Simulation summary

formula	symmetry	method	result
pentahydrite (MgSO₄·5H₂O)	-	r2SCAN + SOC	valence-band spin splitting 0.00 meV; valence-band spin-splitting constant 0.00 eV Å; conduction-band spin splitting 0.00 meV; conduction band spin splitting parameter α_c 0.00 eV Å
AgYF₄	I4₁/amd	r2SCAN + SOC	valence-band spin splitting 0.00 meV; valence-band spin-splitting constant 0.00 eV Å; conduction-band spin splitting 0.00 meV; conduction band spin splitting parameter α_c 0.00 eV Å
LiIn(CN2)2	Pbcn	r2SCAN + SOC	valence-band spin splitting 0.00 meV; valence-band spin-splitting constant 0.00 eV Å; conduction-band spin splitting 0.00 meV; conduction band spin splitting parameter α_c 0.00 eV Å
Y₆Ca₂RaO₁₂	P6̄	r2SCAN + SOC	valence-band spin splitting 0.00 meV; conduction-band spin splitting 0.00 meV
La₂S₆O₂₁	P1̄	r2SCAN + SOC	valence-band spin splitting 0.00 meV; valence-band spin-splitting constant 0.00 eV Å; conduction-band spin splitting 0.00 meV; conduction band spin splitting parameter α_c 0.00 eV Å
AlGaMgS₄	Imma	r2SCAN + SOC	valence-band spin splitting 0.00 meV; valence-band spin-splitting constant 0.00 eV Å; conduction-band spin splitting 0.00 meV; conduction band spin splitting parameter α_c 0.00 eV Å
C₂H₂AgClN₂S₂	P2₁2₁2₁	r2SCAN + SOC	valence-band spin splitting 0.00 meV; conduction-band spin splitting 0.00 meV
TiBaSi₃O₉	P6̄c2	r2SCAN + SOC	valence-band spin splitting 6 meV; conduction-band spin splitting 0.00 meV
GaCsH₄	P4₂/nmc	r2SCAN + SOC	valence-band spin splitting 0.00 meV; valence-band spin-splitting constant 0.00 eV Å; conduction-band spin splitting 0.00 meV; conduction band spin splitting parameter α_c 0.00 eV Å
BSF	Amm2	r2SCAN + SOC	valence-band spin splitting 0.00 meV; conduction-band spin splitting 0.00 meV
Bi3AlMo2O12	C2/c	r2SCAN + SOC	valence-band spin splitting 0.00 meV; valence-band spin-splitting constant 0.00 eV Å; conduction-band spin splitting 0.00 meV; conduction band spin splitting parameter α_c 0.00 eV Å
BaSi2O5	Pnma	r2SCAN + SOC	valence-band spin splitting 0.00 meV; valence-band spin-splitting constant 0.00 eV Å; conduction-band spin splitting 0.00 meV; conduction band spin splitting parameter α_c 0.00 eV Å